{"compound": "BaCa2Zn2", "space_group": "Cmmm", "method": "r2SCAN", "shear modulus of elasticity [GPa]": 11.4, "Young modulus [GPa]": 29.3, "Poisson's ratio (μ)": 0.28, "ρ_calc [g cm⁻³]": 3.45, "hydrostatic bulk modulus [GPa]": 21.5, "universal elastic anisotropy (AU)": 1.5}
{"compound": "Ca2Cu3Ga", "space_group": "P63/mmc", "method": "r2SCAN", "shear modulus of elasticity [GPa]": 36.1, "Young modulus [GPa]": 92.4, "Poisson's ratio (μ)": 0.28, "ρ_calc [g cm⁻³]": 5.33, "hydrostatic bulk modulus [GPa]": 70.0, "universal elastic anisotropy (AU)": 0.05}
{"compound": "CeCuS2", "space_group": "P21/c", "method": "r2SCAN", "shear modulus of elasticity [GPa]": 40.2, "Young modulus [GPa]": 102, "Poisson's ratio (μ)": 0.27, "ρ_calc [g cm⁻³]": 5.50, "hydrostatic bulk modulus [GPa]": 72.8, "universal elastic anisotropy (AU)": 0.26}
{"compound": "SnB5O7F3", "space_group": "Cmc21", "method": "r2SCAN", "shear modulus of elasticity [GPa]": 26.1, "Young modulus [GPa]": 64.5, "Poisson's ratio (μ)": 0.24, "ρ_calc [g cm⁻³]": 3.24, "hydrostatic bulk modulus [GPa]": 36.6, "universal elastic anisotropy (AU)": 6.6}
{"compound": "SrAuZn2Al", "space_group": "I4mm", "method": "r2SCAN", "shear modulus of elasticity [GPa]": 21.8, "Young modulus [GPa]": 59.0, "Poisson's ratio (μ)": 0.35, "ρ_calc [g cm⁻³]": 6.98, "hydrostatic bulk modulus [GPa]": 65.6, "universal elastic anisotropy (AU)": 1.1}
{"compound": "Y6C2PS3", "space_group": "C2/m", "method": "r2SCAN", "shear modulus of elasticity [GPa]": 73.9, "Young modulus [GPa]": 179, "Poisson's ratio (μ)": 0.21, "ρ_calc [g cm⁻³]": 4.72, "hydrostatic bulk modulus [GPa]": 103, "universal elastic anisotropy (AU)": 0.20}
{"compound": "VIrSn", "space_group": "F-43m", "method": "r2SCAN", "shear modulus of elasticity [GPa]": 57.3, "Young modulus [GPa]": 155, "Poisson's ratio (μ)": 0.36, "ρ_calc [g cm⁻³]": 10.9, "hydrostatic bulk modulus [GPa]": 180, "universal elastic anisotropy (AU)": 0.00}
{"compound": "K2AlF5·H2O", "space_group": "Cmcm", "method": "r2SCAN", "shear modulus of elasticity [GPa]": 11.9, "Young modulus [GPa]": 31.2, "Poisson's ratio (μ)": 0.31, "ρ_calc [g cm⁻³]": 2.68, "hydrostatic bulk modulus [GPa]": 20.9, "universal elastic anisotropy (AU)": 5.2}